{"compound": "MoAg", "space_group": "No. 221", "method": "RPBE", "enthalpy of formation [eV per atom]": 0.97}
{"compound": "Pb2Zn3S4Se", "space_group": "No. 160", "method": "PET-OMAD-S (machine-learned potential)", "enthalpy of formation [eV per atom]": -0.55}